Computed values

| Compound | Case | Functional | Remark | Result |
|---|---|---|---|---|
| interstitial B at the Σ5 (210)[001] symmetric tilt grain boundary in fcc Cu | one B atom per 0.14 nm² of boundary, pulled along its normal at 0 K with the lateral lattice held, 30-site bicrystal 3.6 Å across at its narrowest with boundaries 12 Å apart, strain counted from the clean bicrystal's length, tension positive | DFT-PBEsol | - | normal stress (at 0% strain) -4.1 GPa; normal stress (at 3% strain) 2.8 GPa; normal stress (at 6% strain) 8.6 GPa; normal stress (at 9% strain) 13.3 GPa; normal stress (at 12% strain) 16.7 GPa; normal stress (at 15% strain) 18.9 GPa |
| a-In-Zn-O (cation ratio In:Zn = 1:2) | Zn atom (with a share of the trapped electrons; neighbours O at 1.93 and 2.00 Å; nearest metal Zn at 2.55 Å; 1.6 Å from the defect) at an O vacancy holding one H (charge -1; as H on metal; the missing O was bonded to 4 Zn; nearest metals Zn at 1.6 Å, Zn at 1.6 Å, Zn at 1.8 Å, Zn at 2.1 Å and Zn at 3.3 Å) | HSE06 ΔSCF on r2SCAN geometries | not checked against measurements; a learned potential made the glass; it may ionize in a larger cell; metals trap two of the electrons, and in HSE06 such forms are almost never as stable as charge +1; without the cell's charged background, about 0.2 eV higher per unit of positive charge | core-level Zn 2p binding-energy shift (relative to its element's mean in the defect-free film) 0.36 eV |